| Formula | Symmetry | Case | Method | Computed band gap [eV] |
|---|---|---|---|---|
| ScAlN2 | R3m | +1% [0001] uniaxial strain | GGA-PBEsol | 2.94 |